Computed values

## PdInAgCu in No. 99
PBEsol results
remark: doubtful: the cell is unstable against strain in DFT
C11: 109.8 GPa
C12: 127.9 GPa
C13: 119.2 GPa
C33: 154.6 GPa
C44: 42.03 GPa